First-principles data

- Ru(0001) with 1.0×10¹⁴ F/cm² on its terrace, etch step *RuO3 + *F → RuO3F(g) (the Ru is an adatom, and takes F from the terrace), 1.01 nm² surface cell: rev-vdW-DF2//r2SCAN+rVV10 (remark: not checked against measurements; other bonds change too; the open-shell product is less sure) ΔE<sub>rxn</sub> including desorption of the products 5.38 eV
- surface reaction CH<sub>2</sub>CH_ads → C<sub>2</sub>H<sub>2</sub>_ads + H_ads on single-crystal Mo(110): r2SCAN+rVV10//rev-vdW-DF2 (remark: not checked against measurements) reaction energy with each species adsorbed separately -1.24 eV
- silanol-terminated SiO<sub>2</sub>(101) in the α-cristobalite structure, α<sub>OH</sub> = 4.9 OH/nm² (single silanols only), reaction O-Hf(NEt2)3* + H2O + H2O → O-Hf(NEt2)2(OH)* + HNEt2 + H2O (co-reactant's ligand exchange; following O-H* + Hf(NEt2)4 → O-Hf(NEt2)3* + HNEt2; the grafted Hf is bonded to one O and one OH of the surface), 1.63 nm² surface cell: ωB97M-V//r2SCAN+rVV10 (remark: not checked against measurements; other bonds change too) energy change on going from the separated reactants to the separated products -1.42 eV, energy of reaction from isolated reactants to adsorbed products, before any product desorbs -2.03 eV, overall ΔE for desorbing the two volatile by-products 0.61 eV
- Cu<sub>2</sub>O(100) model of the Cu native oxide, with 5.6 bridging OH sites per nm², reaction Mo(cht)(CO)3 → Mo(cht)(CO)2* + CO (Mo(cht)(CO)3 = tricarbonyl(cycloheptatriene)molybdenum), 1.43 nm² supercell: optB88-vdW//r2SCAN+rVV10 (remark: not checked against measurements) ΔE<sub>r</sub> for forming the adsorbed products from the non-interacting reactants -0.05 eV, ΔE<sub>r</sub> for non-interacting reactants going to non-interacting products 0.32 eV, product desorption energy 0.37 eV
- CH<sub>3</sub>NH<sub>2</sub>(ads) → CH<sub>3</sub>NH(ads) + H(ads) on Si-terminated tetragonal MoSi<sub>2</sub>(112): optB88-vdW//rev-vdW-DF2 (remark: not checked against measurements) reaction energy with each species adsorbed separately -0.54 eV
- reaction AlCpCl* → AlCl* + (Cp)* on Al/Ir-terminated IrAl(110): rev-vdW-DF2 (remark: this method puts whole depositions too far uphill) reaction energy with each species adsorbed separately 0.22 eV
- bare W(110) surface, reaction HfCp(NMe2)3 → C11H22HfN3* + H* (by C-H scission; HfCp(NMe2)3 = (cyclopentadienyl)tris(dimethylamido)hafnium) at a full inhibitor layer of benzaldehyde (bound by benzaldehyde → C7H5O* + ½ H2; 2.0 per nm²), 1.48 nm² supercell: r2SCAN+rVV10 (remark: not checked against measurements; a product has no bond to the surface, and might desorb) ΔE<sub>r</sub> for forming the adsorbed products from the non-interacting reactants -0.68 eV
- elementary step cyclo[CCHCH<sub>2</sub>CHCHCHCH<sub>2</sub>CH]* → cyclo[CCCH<sub>2</sub>CHCHCHCH<sub>2</sub>CH]* + H* on the Rh(111) surface: rev-vdW-DF2 (remark: not checked against measurements) reaction energy with each species adsorbed separately -0.12 eV
- the reaction cyclo[C(CH2CH3)(O)CHCHCHCH]* → (EtCp)* + O* on Co(0001): rev-vdW-DF2 (remark: not checked against measurements) reaction energy with each species adsorbed separately -1.04 eV
- surface reaction CH<sub>3</sub>NHCH<sub>2</sub>_ads → CH<sub>3</sub>NHCH_ads + H_ads on single-crystal Ir(111): RPBE//rev-vdW-DF2 (remark: not checked against measurements) reaction energy with each species adsorbed separately -0.09 eV
- the reaction Rh(acac)(CO)2* → Rh(CO)2* + acac* on Al/Rh-terminated RhAl(110), acac: acetylacetonate: rev-vdW-DF2 (remark: this method puts whole depositions too far uphill) reaction energy with each species adsorbed separately -0.73 eV
- SiCl<sub>2</sub>OCH<sub>3</sub>* → SiClOCH<sub>3</sub>* + Cl* on the Si-terminated NbSi<sub>2</sub>(10-12) surface: r2SCAN+rVV10//rev-vdW-DF2 (remark: not checked against measurements) reaction energy with each species adsorbed separately -0.13 eV